Simulation summary

rVV10 gives a 2D form of rhombohedral magnesium iodide (MgI$_{2}$) (space group R$\bar{3}$m) (1L nanosheet) an E$_{vac}$ − E$_{VBM}$ of 6.5 eV.

DFT-PBEsol gives iron replacing rhodium in cubic Rh-In-Bi compound RhInBi (space group F$\bar{4}$3m) (substitution level 1/8) a ΔE$_{sub}$ of 1.5 eV.

PET-OMAD-S (machine-learned potential) predicts that K2Cu2Si3C (space group I4mm) has a mean atomic volume of 32 Å^3/atom.

DFT-HSE06 gives gallium replacing nickel (next to 2 Ag, 4 Cu, 4 Ni and 2 Sn) in orthorhombic Ni-Ag-Cu-Sn compound Ni$_{8}$AgCu$_{4}$Sn$_{3}$ (space group Pmmm) (substitution level 1/16) a density of states within about 0.4 eV of the Fermi energy of 0.317 states/eV per atom.